{"formula": "NbPtSi", "sg": "Pnma", "case": "(010) surface, 3.8 Å film", "xc": "HSE06", "remark": "doubtful: it includes the strain energy of another functional's geometry", "surface formation energy [J m⁻²]": 2.39}
{"formula": "NiPtBi₂(101̄0) surface", "sg": "No. 164", "case": "11.1 Å film", "xc": "r2SCAN+rVV10", "surface formation energy [J m⁻²]": 0.91}
{"formula": "V₄Cr₃(010) surface", "sg": "No. 8", "case": "5.8 Å film", "xc": "HSE06", "remark": "doubtful: it includes the strain energy of another functional's geometry", "surface formation energy [J m⁻²]": 3.34}
{"formula": "Pb₂HgS₃(100) surface", "sg": "No. 12", "case": "12.0 Å film", "xc": "LAK", "remark": "doubtful: it includes the strain energy of another functional's geometry", "surface formation energy [J m⁻²]": 0.29}
{"formula": "Ni₂HfGe₂(100) surface", "sg": "No. 129", "case": "7.5 Å film", "xc": "r2SCAN", "surface formation energy [J m⁻²]": 1.67}
{"formula": "TaNbW2", "sg": "P4/mmm", "case": "(110) surface, 11.3 Å film", "xc": "HSE06", "remark": "doubtful: it includes the strain energy of another functional's geometry", "surface formation energy [J m⁻²]": 3.12}
{"formula": "Ag₃CuAl₂(110) surface", "sg": "No. 99", "case": "10.7 Å film", "xc": "LDA", "remark": "doubtful: it includes the strain energy of another functional's geometry", "surface formation energy [J m⁻²]": 1.28}
{"formula": "PbSe(101̄0) surface", "sg": "No. 194", "case": "14.6 Å film", "xc": "PBEsol", "surface formation energy [J m⁻²]": 0.32}
{"formula": "Pb₂CdSe₂Te(010) surface", "sg": "No. 71", "case": "6.1 Å film", "xc": "MACE-MPA-0 (machine-learned potential)", "surface formation energy [J m⁻²]": 0.09}
{"formula": "CaFeSn₃(100) surface", "sg": "No. 107", "case": "4.7 Å film", "xc": "r2SCAN", "remark": "doubtful: it includes the strain energy of another functional's geometry", "surface formation energy [J m⁻²]": 0.53}
{"formula": "RhIn₂(101̄0) surface", "sg": "No. 189", "case": "12.8 Å film", "xc": "r2SCAN", "surface formation energy [J m⁻²]": 1.02}
{"formula": "Hf₂CBi(112̄0) surface", "sg": "No. 194", "case": "8.5 Å film", "xc": "SevenNet-0 (machine-learned potential)", "surface formation energy [J m⁻²]": 1.36}
{"formula": "MoInO₄(010) surface", "sg": "No. 65", "case": "10.2 Å film", "xc": "r2SCAN+rVV10", "surface formation energy [J m⁻²]": 1.04}
{"formula": "Nb₄Ru₅Co(100) surface", "sg": "No. 12", "case": "13.3 Å film", "xc": "r2SCAN", "surface formation energy [J m⁻²]": 2.77}
{"formula": "Rh₄PdAl₅(110) surface", "sg": "No. 123", "case": "6.3 Å film", "xc": "r2SCAN", "surface formation energy [J m⁻²]": 1.95}
{"formula": "MoPd₃(101̄0) surface", "sg": "No. 166", "case": "7.9 Å film", "xc": "r2SCAN+rVV10+SOC", "remark": "doubtful: it includes the strain energy of another functional's geometry", "surface formation energy [J m⁻²]": 2.40}
{"formula": "Mg₃RhCu₂In₃(101̄0) surface", "sg": "No. 189", "case": "13.1 Å film", "xc": "PBEsol", "surface formation energy [J m⁻²]": 0.93}
{"formula": "V₈Cr(100) surface", "sg": "No. 139", "case": "13.3 Å film", "xc": "MACE-MPA-0 (machine-learned potential)", "surface formation energy [J m⁻²]": 2.81}
{"formula": "HfTiBi", "sg": "Pnma", "case": "(010) surface, 7.6 Å film", "xc": "rev-vdW-DF2", "remark": "doubtful: it includes the strain energy of another functional's geometry", "surface formation energy [J m⁻²]": 1.61}
{"formula": "delafossite CuGaO2", "sg": "R-3m", "case": "(10-10) surface, 4.3 Å film", "xc": "LDA", "remark": "doubtful: it includes the strain energy of another functional's geometry", "surface formation energy [J m⁻²]": 2.02}
{"formula": "SrPtIn(101̄0) surface", "sg": "No. 189", "case": "6.6 Å film", "xc": "r2SCAN", "surface formation energy [J m⁻²]": 0.80}
{"formula": "Ru₂CoNi₂Al₅(110) surface", "sg": "No. 123", "case": "4.2 Å film", "xc": "SevenNet-l3i5 (machine-learned potential)", "surface formation energy [J m⁻²]": 1.86}
{"formula": "Cr₂GaN(112̄0) surface", "sg": "No. 160", "case": "8.5 Å film", "xc": "HSE06", "remark": "doubtful: it includes the strain energy of another functional's geometry", "surface formation energy [J m⁻²]": 1.77}
{"formula": "Rb2LiRhBr6", "sg": "P-3m1", "case": "(10-10) surface, 6.3 Å film", "xc": "TM", "remark": "doubtful: it includes the strain energy of another functional's geometry", "surface formation energy [J m⁻²]": 0.14}